Relaxed structures from a DFT study of interstitial N at the threading edge (a-type) dislocation in GaN (P63mc)

They can include metastable forms and reference structures, such as a clean host or a free molecule. Learned potentials proposed many of the starting structures, and made any amorphous part.

The defect in the dipole's cell (Ga340N341, charge -1), relaxed in r2SCAN:
681
Lattice="27.1075 0 -0.0001 1.6682 27.6389 -0.0003 0 0 10.3674" pbc="T T T"
Ga 16.175 0.196 0.001
Ga 22.902 0.248 0
Ga 12.747 0.448 0.005
Ga 26.305 0.44 0
Ga 2.589 0.606 0.001
Ga 5.972 0.722 0.002
Ga 9.337 0.664 0.004
Ga 17.877 2.891 -0.001
Ga 14.547 3.002 0.001
Ga 11.136 3.231 0.002
Ga 7.67 3.458 0.002
Ga 18.029 8.41 -0.001
Ga 14.934 8.506 0.002
Ga 11.904 8.692 0.003
Ga 16.562 11.263 0
Ga 13.557 11.438 0
Ga 15.108 14.185 -0.001
Ga 12.143 14.435 0
Ga 9.122 14.604 0
Ga 13.685 17.168 0.001
Ga 10.658 17.335 0.003
Ga 4.504 17.367 -0.001
Ga 7.586 17.402 0.001
Ga 15.309 19.899 0
Ga 12.257 20.067 0.006
Ga 6.028 20.164 0.001
Ga 9.155 20.156 0.004
Ga 17.307 22.514 0.012
Ga 14.046 22.747 0.01
Ga 4.391 22.876 -0.001
Ga 7.615 22.916 0.002
Ga 10.831 22.874 0.005
Ga 19.508 24.968 0
Ga 16.002 25.309 0.007
Ga 12.611 25.527 0.005
Ga 5.983 25.622 0
Ga 9.288 25.632 0.003
N 18.027 8.416 1.949
N 21.152 8.402 1.947
N 14.93 8.52 1.95
N 24.281 8.473 1.946
N 27.383 8.623 1.943
N 11.899 8.713 1.944
N 3.294 8.837 1.931
N 9.064 9.114 1.901
N 6.114 9.211 1.886
N 19.61 11.196 1.937
N 22.667 11.228 1.936
N 16.569 11.279 1.941
N 25.702 11.37 1.938
N 13.568 11.459 1.942
N 1.597 11.569 1.935
N 4.538 11.841 1.921
N 10.639 11.754 1.929
N 7.604 11.918 1.921
N 18.115 14.033 1.929
N 21.128 13.989 1.922
N 24.126 14.125 1.928
N 15.123 14.207 1.938
N 27.12 14.314 1.933
N 2.997 14.533 1.932
N 12.161 14.458 1.938
N 6.052 14.645 1.933
N 9.133 14.621 1.935
N 19.64 16.769 1.895
N 16.66 16.936 1.93
N 22.567 16.881 1.908
N 25.553 17.058 1.925
N 13.695 17.19 1.941
N 1.446 17.253 1.935
N 4.501 17.379 1.939
N 7.589 17.413 1.942
N 10.665 17.351 1.943
N 18.231 19.627 1.916
N 21.042 19.769 1.892
N 23.941 19.787 1.904
N 15.303 19.914 1.939
N 26.938 19.966 1.932
N 2.91 20.098 1.941
N 12.255 20.078 1.948
N 6.03 20.167 1.946
N 9.155 20.162 1.948
N 25.033 22.593 1.94
N 28.267 22.752 1.948
N 19.525 0.107 1.97
N 16.181 0.168 1.974
N 22.898 0.214 1.965
N 12.749 0.416 1.971
N 26.307 0.406 1.961
N 2.589 0.575 1.964
N 9.337 0.642 1.973
N 5.973 0.703 1.971
N 17.877 2.874 1.965
N 21.176 2.876 1.963
N 14.549 2.977 1.969
N 24.516 2.978 1.961
N 0.791 3.138 1.961
N 11.137 3.2 1.972
N 4.207 3.319 1.968
N 7.671 3.447 1.983
N 19.544 5.615 1.958
N 22.795 5.649 1.956
N 16.295 5.662 1.961
N 13.001 5.797 1.967
N 26.08 5.758 1.957
N 2.305 5.926 1.96
N 9.595 6.07 1.978
N 5.73 6.196 1.971
N 21.705 22.158 1.96
N 17.345 22.499 1.967
N 14.065 22.736 1.963
N 4.392 22.866 1.952
N 7.616 22.909 1.956
N 10.836 22.867 1.958
N 19.513 24.939 1.982
N 22.966 25.048 1.963
N 15.999 25.274 1.972
N 26.408 25.322 1.956
N 2.656 25.486 1.957
N 12.61 25.504 1.967
N 5.983 25.603 1.961
N 9.287 25.614 1.965
Ga 19.652 18.562 2.536
Ga 22.527 18.704 2.547
N 20.798 21.096 2.53
Ga 16.2 2.031 2.593
Ga 19.525 1.968 2.592
Ga 22.865 2.062 2.59
Ga 26.243 2.235 2.592
Ga 12.802 2.256 2.598
Ga 2.534 2.411 2.595
Ga 9.368 2.495 2.602
Ga 5.957 2.559 2.599
Ga 17.908 4.722 2.592
Ga 21.174 4.723 2.591
Ga 14.62 4.824 2.594
Ga 24.461 4.818 2.59
Ga 0.681 4.968 2.59
Ga 11.247 5.036 2.602
Ga 4.085 5.154 2.595
Ga 7.712 5.303 2.64
Ga 16.442 7.506 2.594
Ga 19.583 7.46 2.592
Ga 22.737 7.493 2.59
Ga 13.336 7.629 2.597
Ga 25.885 7.595 2.59
Ga 1.88 7.743 2.591
Ga 10.302 7.841 2.601
Ga 4.878 7.944 2.591
Ga 21.147 10.241 2.589
Ga 18.066 10.257 2.591
Ga 24.225 10.314 2.588
Ga 15.012 10.363 2.594
Ga 27.269 10.465 2.588
Ga 12.005 10.559 2.593
Ga 3.163 10.67 2.586
Ga 9.081 10.916 2.593
Ga 6.085 10.988 2.588
Ga 19.61 13.027 2.584
Ga 16.573 13.115 2.588
Ga 22.662 13.06 2.582
Ga 25.678 13.211 2.583
Ga 13.571 13.303 2.591
Ga 1.569 13.408 2.585
Ga 4.55 13.647 2.59
Ga 10.607 13.573 2.593
Ga 7.587 13.716 2.592
Ga 21.13 15.805 2.573
Ga 18.105 15.858 2.575
Ga 15.111 16.045 2.589
Ga 24.113 15.962 2.57
Ga 27.106 16.153 2.582
Ga 12.14 16.29 2.593
Ga 3.003 16.356 2.589
Ga 9.114 16.44 2.594
Ga 6.052 16.462 2.592
Ga 16.697 18.765 2.589
Ga 25.485 18.892 2.575
Ga 13.736 19.029 2.594
Ga 1.401 19.085 2.585
Ga 4.484 19.206 2.59
Ga 7.591 19.24 2.593
Ga 10.686 19.181 2.595
Ga 23.511 21.561 2.558
Ga 15.624 21.724 2.593
Ga 26.697 21.782 2.576
Ga 2.803 21.925 2.585
Ga 12.414 21.905 2.593
Ga 6.012 21.998 2.59
Ga 9.213 21.992 2.592
Ga 21.3 24.057 2.574
Ga 17.655 24.296 2.603
Ga 24.768 24.39 2.584
Ga 14.247 24.558 2.596
Ga 28.128 24.572 2.585
Ga 4.343 24.698 2.589
Ga 7.635 24.744 2.592
Ga 10.921 24.7 2.593
Ga 19.52 26.842 2.592
Ga 22.9 26.917 2.581
Ga 16.08 27.109 2.596
Ga 26.317 27.143 2.59
Ga 2.598 27.314 2.591
Ga 12.668 27.342 2.596
Ga 5.97 27.444 2.593
Ga 9.31 27.458 2.595
Ga 7.559 8.418 2.72
Ga 18.774 21.328 2.684
N 19.606 18.489 4.449
N 21.176 4.741 4.549
N 24.461 4.84 4.547
N 0.674 4.991 4.548
N 16.447 7.501 4.541
N 19.585 7.458 4.54
N 22.736 7.492 4.538
N 13.349 7.618 4.538
N 25.876 7.592 4.534
N 1.856 7.731 4.529
N 10.327 7.817 4.531
N 4.837 7.917 4.517
N 7.547 8.13 4.518
N 18.06 10.239 4.534
N 21.148 10.227 4.531
N 15.001 10.34 4.535
N 24.231 10.297 4.53
N 27.276 10.444 4.529
N 11.99 10.535 4.534
N 3.168 10.652 4.525
N 9.061 10.867 4.513
N 6.095 10.951 4.503
N 19.603 13.001 4.522
N 22.671 13.034 4.52
N 16.551 13.084 4.527
N 25.696 13.182 4.523
N 13.547 13.274 4.532
N 1.585 13.386 4.527
N 10.585 13.544 4.527
N 4.563 13.624 4.521
N 7.583 13.693 4.52
N 18.075 15.81 4.508
N 21.128 15.767 4.504
N 24.139 15.917 4.507
N 15.084 16.012 4.528
N 27.121 16.131 4.524
N 3.015 16.338 4.528
N 12.118 16.264 4.533
N 6.054 16.446 4.529
N 9.103 16.422 4.531
N 22.547 18.625 4.465
N 16.668 18.726 4.519
N 25.478 18.875 4.517
N 13.719 19.005 4.537
N 1.402 19.071 4.53
N 4.485 19.197 4.535
N 7.588 19.231 4.538
N 10.676 19.166 4.539
N 23.468 21.571 4.515
N 15.579 21.731 4.549
N 26.684 21.784 4.535
N 2.799 21.929 4.542
N 12.399 21.905 4.549
N 6.01 22.001 4.545
N 9.209 21.994 4.548
N 21.294 24.157 4.538
N 24.758 24.429 4.549
N 28.125 24.596 4.547
N 22.91 26.985 4.55
N 19.525 1.999 4.558
N 16.193 2.063 4.561
N 22.872 2.102 4.551
N 12.796 2.293 4.563
N 26.244 2.269 4.552
N 2.535 2.443 4.558
N 9.363 2.522 4.571
N 5.958 2.582 4.569
N 17.91 4.738 4.552
N 14.621 4.843 4.556
N 11.246 5.064 4.565
N 4.078 5.18 4.558
N 7.694 5.317 4.595
N 18.685 21.368 4.574
N 17.65 24.356 4.57
N 14.243 24.588 4.562
N 4.344 24.716 4.55
N 10.92 24.718 4.557
N 7.635 24.759 4.553
N 19.511 26.885 4.568
N 16.071 27.155 4.563
N 26.319 27.183 4.552
N 2.6 27.346 4.553
N 12.662 27.374 4.563
N 5.972 27.469 4.558
N 9.308 27.482 4.561
Ga 19.524 0.14 5.184
Ga 16.171 0.202 5.185
Ga 22.908 0.262 5.183
Ga 12.747 0.448 5.188
Ga 26.305 0.439 5.184
Ga 2.588 0.605 5.184
Ga 5.971 0.722 5.186
Ga 9.337 0.663 5.187
Ga 17.876 2.894 5.183
Ga 21.18 2.899 5.182
Ga 14.546 3.003 5.184
Ga 24.52 3.009 5.18
Ga 0.788 3.168 5.181
Ga 11.135 3.231 5.186
Ga 4.206 3.353 5.181
Ga 7.67 3.457 5.186
Ga 19.547 5.624 5.18
Ga 16.299 5.67 5.181
Ga 22.795 5.66 5.178
Ga 13.007 5.807 5.179
Ga 26.075 5.771 5.175
Ga 2.298 5.938 5.17
Ga 9.592 6.089 5.175
Ga 5.739 6.234 5.167
Ga 18.029 8.409 5.183
Ga 21.153 8.397 5.18
Ga 14.933 8.505 5.185
Ga 24.28 8.466 5.179
Ga 27.376 8.609 5.179
Ga 11.904 8.693 5.186
Ga 3.281 8.817 5.177
Ga 9.025 9.057 5.169
Ga 6.131 9.159 5.158
Ga 19.608 11.182 5.18
Ga 22.672 11.214 5.178
Ga 16.559 11.259 5.183
Ga 13.557 11.438 5.183
Ga 25.71 11.35 5.177
Ga 1.602 11.55 5.177
Ga 10.616 11.726 5.18
Ga 4.552 11.816 5.176
Ga 7.598 11.894 5.177
Ga 18.099 14.004 5.178
Ga 21.129 13.966 5.175
Ga 24.14 14.096 5.173
Ga 15.107 14.185 5.181
Ga 27.13 14.296 5.176
Ga 12.142 14.435 5.183
Ga 3.009 14.514 5.179
Ga 6.054 14.631 5.181
Ga 9.122 14.605 5.183
Ga 19.611 16.719 5.172
Ga 22.589 16.814 5.169
Ga 16.647 16.917 5.176
Ga 25.554 17.041 5.173
Ga 1.45 17.237 5.18
Ga 13.683 17.168 5.184
Ga 10.657 17.336 5.186
Ga 4.503 17.368 5.183
Ga 7.585 17.403 5.185
Ga 18.24 19.637 5.15
Ga 23.894 19.767 5.18
Ga 15.31 19.898 5.185
Ga 26.917 19.953 5.18
Ga 2.901 20.092 5.183
Ga 12.257 20.067 5.188
Ga 6.026 20.164 5.185
Ga 9.154 20.156 5.187
Ga 17.327 22.503 5.169
Ga 25.008 22.6 5.185
Ga 14.059 22.743 5.18
Ga 28.249 22.76 5.18
Ga 4.385 22.874 5.182
Ga 7.614 22.916 5.185
Ga 10.835 22.873 5.186
Ga 19.487 24.991 5.197
Ga 22.991 25.15 5.199
Ga 16.003 25.308 5.192
Ga 26.401 25.35 5.184
Ga 2.651 25.509 5.183
Ga 12.613 25.525 5.188
Ga 5.982 25.621 5.184
Ga 9.288 25.631 5.186
Ga 21.022 19.4 5.256
Ga 21.833 22.419 5.253
N 22.916 0.249 7.148
N 26.311 0.411 7.144
N 2.59 0.576 7.147
N 17.874 2.881 7.148
N 21.178 2.883 7.147
N 24.524 2.99 7.144
N 0.793 3.14 7.144
N 19.543 5.618 7.141
N 16.293 5.664 7.145
N 22.796 5.651 7.14
N 26.083 5.762 7.14
N 2.307 5.926 7.144
N 18.026 8.415 7.132
N 21.152 8.401 7.13
N 14.928 8.518 7.133
N 24.282 8.472 7.129
N 27.385 8.622 7.126
N 11.898 8.713 7.128
N 3.295 8.838 7.115
N 9.064 9.114 7.084
N 6.114 9.211 7.069
N 19.609 11.191 7.121
N 22.668 11.224 7.12
N 16.565 11.271 7.124
N 25.706 11.364 7.121
N 13.566 11.457 7.125
N 1.598 11.569 7.119
N 4.539 11.841 7.104
N 10.638 11.754 7.113
N 7.604 11.918 7.105
N 18.105 14.014 7.112
N 21.127 13.977 7.106
N 24.135 14.107 7.111
N 15.119 14.2 7.121
N 27.122 14.314 7.117
N 2.998 14.533 7.116
N 12.159 14.457 7.122
N 6.052 14.645 7.117
N 9.132 14.621 7.119
N 19.609 16.727 7.092
N 22.595 16.828 7.093
N 16.647 16.918 7.11
N 25.555 17.058 7.111
N 13.689 17.188 7.125
N 1.448 17.253 7.118
N 4.502 17.379 7.123
N 7.587 17.413 7.125
N 10.663 17.35 7.126
N 21.037 19.547 7.069
N 18.202 19.575 7.069
N 23.928 19.792 7.098
N 15.289 19.915 7.128
N 26.936 19.967 7.116
N 2.909 20.098 7.125
N 12.247 20.08 7.131
N 6.028 20.167 7.13
N 9.151 20.162 7.132
N 21.852 22.433 7.09
N 17.252 22.535 7.122
N 25.039 22.593 7.122
N 14.032 22.747 7.136
N 28.268 22.752 7.129
N 4.391 22.866 7.135
N 7.612 22.91 7.138
N 10.825 22.87 7.14
N 26.414 25.329 7.14
N 2.657 25.487 7.141
N 5.982 25.604 7.145
N 9.285 25.616 7.148
N 19.525 0.126 7.154
N 16.176 0.179 7.157
N 12.746 0.419 7.155
N 9.336 0.644 7.157
N 5.972 0.703 7.155
N 14.547 2.981 7.152
N 11.135 3.202 7.156
N 4.208 3.319 7.151
N 7.671 3.448 7.167
N 12.999 5.798 7.151
N 9.594 6.07 7.162
N 5.731 6.196 7.154
N 19.502 24.966 7.172
N 23.009 25.157 7.158
N 15.993 25.283 7.157
N 12.605 25.509 7.151
Ga 23.447 21.584 7.75
Ga 16.197 2.037 7.778
Ga 19.522 1.98 7.776
Ga 22.874 2.082 7.776
Ga 26.246 2.239 7.776
Ga 12.8 2.259 7.782
Ga 2.535 2.412 7.779
Ga 9.367 2.496 7.786
Ga 5.957 2.56 7.783
Ga 17.907 4.726 7.776
Ga 21.174 4.728 7.775
Ga 14.619 4.825 7.778
Ga 24.465 4.825 7.774
Ga 0.683 4.97 7.774
Ga 11.246 5.036 7.785
Ga 4.085 5.155 7.779
Ga 7.711 5.303 7.824
Ga 16.441 7.506 7.778
Ga 19.583 7.461 7.776
Ga 22.738 7.494 7.774
Ga 13.335 7.628 7.781
Ga 25.886 7.597 7.774
Ga 1.881 7.743 7.775
Ga 10.302 7.84 7.784
Ga 4.878 7.944 7.774
Ga 21.147 10.239 7.773
Ga 18.064 10.254 7.775
Ga 24.227 10.312 7.772
Ga 15.009 10.359 7.778
Ga 27.272 10.462 7.773
Ga 12.003 10.557 7.777
Ga 3.163 10.67 7.77
Ga 9.081 10.916 7.777
Ga 6.085 10.988 7.771
Ga 19.608 13.021 7.768
Ga 16.565 13.105 7.774
Ga 22.663 13.056 7.767
Ga 25.684 13.203 7.768
Ga 13.566 13.299 7.775
Ga 1.571 13.408 7.769
Ga 4.55 13.646 7.774
Ga 10.605 13.572 7.777
Ga 7.587 13.715 7.776
Ga 18.089 15.834 7.77
Ga 21.128 15.798 7.754
Ga 24.128 15.94 7.765
Ga 15.1 16.034 7.774
Ga 27.108 16.155 7.766
Ga 12.135 16.288 7.777
Ga 3.003 16.357 7.773
Ga 9.112 16.44 7.778
Ga 6.051 16.462 7.776
Ga 19.643 18.541 7.759
Ga 16.664 18.733 7.777
Ga 22.523 18.669 7.757
Ga 25.475 18.899 7.762
Ga 13.722 19.026 7.779
Ga 1.399 19.085 7.77
Ga 4.483 19.206 7.774
Ga 7.588 19.24 7.777
Ga 10.68 19.18 7.779
Ga 15.548 21.736 7.786
Ga 26.692 21.786 7.762
Ga 2.802 21.926 7.768
Ga 12.393 21.907 7.777
Ga 6.01 21.998 7.773
Ga 9.207 21.993 7.776
Ga 21.335 24.109 7.785
Ga 17.65 24.312 7.791
Ga 24.764 24.398 7.762
Ga 14.239 24.566 7.779
Ga 28.128 24.573 7.768
Ga 4.343 24.698 7.772
Ga 7.633 24.745 7.775
Ga 10.918 24.702 7.777
Ga 19.518 26.857 7.777
Ga 22.92 26.971 7.782
Ga 16.077 27.116 7.78
Ga 26.32 27.15 7.774
Ga 2.599 27.315 7.775
Ga 12.665 27.346 7.78
Ga 5.97 27.445 7.776
Ga 9.308 27.46 7.779
Ga 7.559 8.418 7.903
Ga 18.444 21.256 7.862
N 19.526 1.995 9.743
N 16.194 2.06 9.746
N 22.87 2.095 9.74
N 12.796 2.293 9.747
N 26.244 2.271 9.736
N 2.535 2.444 9.742
N 17.91 4.737 9.736
N 21.176 4.739 9.734
N 14.622 4.843 9.74
N 24.461 4.838 9.732
N 0.674 4.992 9.732
N 11.246 5.064 9.748
N 4.078 5.18 9.742
N 16.448 7.501 9.725
N 19.585 7.458 9.724
N 22.736 7.492 9.722
N 13.35 7.618 9.723
N 25.876 7.592 9.719
N 1.856 7.731 9.713
N 10.327 7.817 9.714
N 4.837 7.917 9.701
N 7.547 8.13 9.702
N 18.061 10.241 9.718
N 21.148 10.227 9.716
N 15.003 10.342 9.72
N 24.23 10.297 9.714
N 27.275 10.444 9.714
N 11.99 10.535 9.718
N 3.168 10.651 9.708
N 9.062 10.867 9.697
N 6.095 10.951 9.687
N 19.605 13.004 9.707
N 22.67 13.036 9.705
N 16.557 13.089 9.713
N 25.694 13.182 9.709
N 13.548 13.274 9.716
N 1.586 13.385 9.711
N 10.585 13.543 9.711
N 4.563 13.624 9.704
N 7.583 13.692 9.704
N 18.092 15.828 9.702
N 21.133 15.772 9.685
N 24.133 15.921 9.702
N 15.087 16.011 9.713
N 27.122 16.129 9.708
N 3.016 16.337 9.712
N 12.119 16.264 9.717
N 6.055 16.446 9.713
N 9.104 16.421 9.715
N 19.654 18.548 9.68
N 22.527 18.643 9.686
N 16.668 18.722 9.706
N 25.493 18.869 9.7
N 13.718 19.005 9.721
N 1.409 19.069 9.714
N 4.488 19.196 9.719
N 7.589 19.23 9.722
N 10.676 19.166 9.723
N 18.581 21.35 9.679
N 23.563 21.592 9.7
N 15.555 21.738 9.741
N 26.72 21.787 9.721
N 2.811 21.929 9.725
N 12.391 21.906 9.734
N 6.014 22.001 9.729
N 9.208 21.994 9.732
N 24.77 24.437 9.73
N 14.239 24.589 9.745
N 28.13 24.599 9.732
N 4.346 24.717 9.734
N 10.918 24.718 9.74
N 7.635 24.76 9.737
N 16.071 27.156 9.747
N 26.321 27.186 9.736
N 2.601 27.348 9.737
N 12.661 27.376 9.747
N 5.973 27.47 9.742
N 9.308 27.482 9.745
N 9.363 2.522 9.755
N 5.958 2.583 9.753
N 7.694 5.318 9.778
N 21.297 24.087 9.766
N 17.648 24.355 9.756
N 19.514 26.876 9.754
N 22.907 26.964 9.753
Ga 21.027 19.808 10.211
Ga 21.642 22.117 10.242
Ga 6.131 9.159 10.342
Ga 19.64 16.771 10.335
Ga 22.575 16.857 10.337
Ga 23.903 19.781 10.328
Ga 25.032 22.604 10.344
Ga 19.526 0.13 10.365
Ga 21.18 2.895 10.365
Ga 24.518 3.005 10.365
Ga 0.788 3.169 10.365
Ga 4.206 3.353 10.365
Ga 19.547 5.623 10.364
Ga 16.3 5.67 10.365
Ga 22.795 5.659 10.362
Ga 13.007 5.807 10.363
Ga 26.075 5.77 10.36
Ga 2.298 5.938 10.354
Ga 9.593 6.089 10.359
Ga 5.738 6.234 10.351
Ga 21.153 8.397 10.364
Ga 24.279 8.467 10.363
Ga 27.375 8.609 10.363
Ga 3.281 8.817 10.361
Ga 9.025 9.057 10.353
Ga 19.609 11.185 10.363
Ga 22.671 11.216 10.361
Ga 25.708 11.352 10.361
Ga 1.601 11.55 10.361
Ga 10.616 11.725 10.364
Ga 4.552 11.816 10.36
Ga 7.598 11.894 10.361
Ga 18.107 14.018 10.361
Ga 21.13 13.977 10.354
Ga 24.136 14.103 10.356
Ga 27.13 14.295 10.359
Ga 3.009 14.514 10.363
Ga 6.055 14.63 10.365
Ga 16.651 16.916 10.365
Ga 25.553 17.043 10.352
Ga 1.451 17.237 10.362
Ga 18.242 19.624 10.364
Ga 26.923 19.956 10.358
Ga 2.905 20.093 10.365
Ga 28.266 22.763 10.361
Ga 22.967 25.083 10.355
Ga 26.401 25.352 10.362
Ga 2.653 25.511 10.366
